{"formula": "Si(111):H (1 H on each outermost Si)", "case": "recoil ejection of Si from the surface, kick along the outward normal to the Si atom, which has 4 Si-Si bonds to the surface and lies 2.26 Å below the highest atom, 1.15 nm² cell at 0 K", "xc": "PBEsol on r²SCAN geometries", "remark": "the same calculation in r2SCAN missed its lab check on differences between elements' cohesive energies", "frozen-atom removal energy (to take neutral Si far away with every atom frozen) [eV]": 9.24}
{"formula": "Si0.5Ge0.5(100)-(2×1), with one H on each dimer atom, then modified (H replaced by F: 6.5 per nm²)", "case": "recoil ejection of SiF3 from the surface, SiF3 launched as a whole along the outward normal, its Si having 1 bond to surface Ge and lying 0.98 Å below the outermost atom, 1.22 nm² surface cell, T = 0 K", "xc": "r²SCAN+rVV10 on r²SCAN geometries", "remark": "not checked against measurements", "frozen-atom removal energy (to take neutral SiF3 far away with every atom frozen) [eV]": 3.00}